Calculated properties

Calculations on B at the Σ13 (510)[001] symmetric tilt grain boundary in bcc Mo (most stable interstitial site, one solute atom per 0.76 nm²) with r2SCAN meta-GGA (remark: this method missed its lab check) yield a segregation energy relative to an interstitial site in bulk Mo (negative = favorable segregation) of -3.96 eV.